DFT results

* VPt$_{2}$Se$_{4}$Te$_{2}$ [#12], neutral Te monovacancy (v$_{Te}$), 27-atom supercell, elemental reference states: HSE06+D3(BJ) (remark: doubtful: it includes the strain energy of another functional's geometry) defect formation energy 2.6 eV
* CsHgInCl6 [P312], (11-20) surface, 6.8 Å film: r2SCAN meta-GGA surface energy 0.1 J/m²
* yttrium hafnium nitride YHfN$_{2}$ [#166]: GGA-PBEsol density of states within about 0.2 eV of the Fermi level 0.216 states/eV per atom, mean Fermi velocity 8.988 10⁵ m/s, shear modulus (Hill average) 164.6 GPa, Young's modulus (Hill average) 397.2 GPa, elastic constant C11 435.3 GPa, elastic constant C12 107.8 GPa
* strontium lead titanium oxide SrPb$_{2}$Ti$_{3}$O$_{9}$ [#6], neutral Ti monovacancy (VTi) (site 2 of 3), 30-atom supercell, elemental reference states: GGA-PBEsol defect formation energy 11.7 eV